Computed values

At the r2SCAN+U level, NiPtCm2O6 [P21/c] shows a magnitude of the Ni spin magnetic moment with spin-orbit coupling of 1.67 Bohr magnetons, an abs(ms) on Cm (SOC) of 6.19 Bohr magnetons and a total spin mag. moment incl. SO coupling of 1.99 μB per formula unit.
At the r2SCAN+U level, NiPtNbO6 [#102] shows a magnitude of the Ni spin magnetic moment with spin-orbit coupling of 1.71 Bohr magnetons, a magnitude of the Pt spin magnetic moment with spin-orbit coupling of 0.19 Bohr magnetons, a magnitude of the O spin magnetic moment with spin-orbit coupling of 0.11 Bohr magnetons and a total spin mag. moment incl. SO coupling of 2.67 μB per formula unit.
According to r2SCAN+rVV10, UHTe2 [#160] has a magnitude of the U spin magnetic moment with spin-orbit coupling of 1.15 Bohr magnetons.
According to r2SCAN+U, KPbCrF6 [#163] has a magnitude of the Cr spin magnetic moment with spin-orbit coupling of 2.42 Bohr magnetons and a total spin mag. moment incl. SO coupling of 3.00 μB per formula unit.
According to r²SCAN, SrNiPu2N4 [#63] has a magnitude of the Ni spin magnetic moment with spin-orbit coupling of 0.93 Bohr magnetons, a magnitude of the Pu spin magnetic moment with spin-orbit coupling of 3.25 Bohr magnetons, a magnitude of the N spin magnetic moment with spin-orbit coupling of 0.25 Bohr magnetons and a total spin mag. moment incl. SO coupling of 5.70 μB per formula unit.
At the r²SCAN level, Ba2GdCmO6 [#225] shows a magnitude of the Gd spin magnetic moment with spin-orbit coupling of 6.74 Bohr magnetons and an abs(ms) on Cm (SOC) of 4.82 Bohr magnetons.
At the r2SCAN+U level, pyrochlore Yb2Mn2O7 shows a magnitude of the Yb spin magnetic moment with spin-orbit coupling of 0.85 Bohr magnetons, a magnitude of the Mn spin magnetic moment with spin-orbit coupling of 2.69 Bohr magnetons and a total spin mag. moment incl. SO coupling of 7.84 μB per formula unit.
At the r2SCAN+rVV10 level, KBeMnTe3 [#63] shows a magnitude of the Mn spin magnetic moment with spin-orbit coupling of 4.14 Bohr magnetons and a total spin mag. moment incl. SO coupling of 4.07 μB per formula unit.
At the r²SCAN level, Cr2Rh9Ir [#123] shows a magnitude of the Cr spin magnetic moment with spin-orbit coupling of 2.73 Bohr magnetons.
At the r²SCAN level, MnPt3Zn2 [#123] shows a magnitude of the Mn spin magnetic moment with spin-orbit coupling of 4.03 Bohr magnetons.
At the r²SCAN level, LiPb2MnO6 [#146] shows a magnitude of the Mn spin magnetic moment with spin-orbit coupling of 2.34 Bohr magnetons and a total spin mag. moment incl. SO coupling of 2.20 μB per formula unit.
According to r2SCAN+U, Ba3NiOs2O9 [#164] has a magnitude of the Ni spin magnetic moment with spin-orbit coupling of 1.75 Bohr magnetons and a magnitude of the Os spin magnetic moment with spin-orbit coupling of 1.13 Bohr magnetons.
According to r2SCAN+U, CsPuCl4 [P21/c] has a magnitude of the Pu spin magnetic moment with spin-orbit coupling of 4.53 Bohr magnetons and a total spin mag. moment incl. SO coupling of 4.86 μB per formula unit.
At the r²SCAN level, Rb2NpF6 [#63] shows a magnitude of the Np spin magnetic moment with spin-orbit coupling of 2.43 Bohr magnetons.
According to r²SCAN, CrMnCuAu [#119] has a magnitude of the Cr spin magnetic moment with spin-orbit coupling of 3.52 Bohr magnetons, a magnitude of the Mn spin magnetic moment with spin-orbit coupling of 3.94 Bohr magnetons and a total spin mag. moment incl. SO coupling of 0.19 μB per formula unit.
According to r²SCAN, TlPdF3 [#221] has a magnitude of the Pd spin magnetic moment with spin-orbit coupling of 1.22 Bohr magnetons.
According to r2SCAN+rVV10, Tl2CuHgCl6 [#12] has a magnitude of the Cu spin magnetic moment with spin-orbit coupling of 0.55 Bohr magnetons.
At the r²SCAN level, Zr2MnIr [#123] shows a magnitude of the Zr spin magnetic moment with spin-orbit coupling of 0.39 Bohr magnetons, a magnitude of the Mn spin magnetic moment with spin-orbit coupling of 3.20 Bohr magnetons, a magnitude of the Ir spin magnetic moment with spin-orbit coupling of 0.29 Bohr magnetons and a total spin mag. moment incl. SO coupling of 2.16 μB per formula unit.
At the r²SCAN level, Hf2FeRu [P4/mmm] shows a magnitude of the Fe spin magnetic moment with spin-orbit coupling of 1.16 Bohr magnetons.
According to r²SCAN, W2Co9Ni [P4/mmm] has a magnitude of the W spin magnetic moment with spin-orbit coupling of 0.20 Bohr magnetons and a magnitude of the Ni spin magnetic moment with spin-orbit coupling of 0.90 Bohr magnetons.
According to r²SCAN, RaPu(PO4)2 [#15] has a magnitude of the Pu spin magnetic moment with spin-orbit coupling of 3.50 Bohr magnetons and a total spin mag. moment incl. SO coupling of 3.86 μB per formula unit.
At the r²SCAN level, neptunium monocarbide [#166] shows a magnitude of the Np spin magnetic moment with spin-orbit coupling of 2.53 Bohr magnetons, a magnitude of the C spin magnetic moment with spin-orbit coupling of 0.25 Bohr magnetons and a total spin mag. moment incl. SO coupling of 2.86 μB per formula unit.
According to r2SCAN+rVV10, KNpBr6 [#12] has a magnitude of the Np spin magnetic moment with spin-orbit coupling of 2.18 Bohr magnetons.
According to r²SCAN, RhPt3 [#123] has a magnitude of the Rh spin magnetic moment with spin-orbit coupling of 0.95 Bohr magnetons and a total spin mag. moment incl. SO coupling of 1.75 μB per formula unit.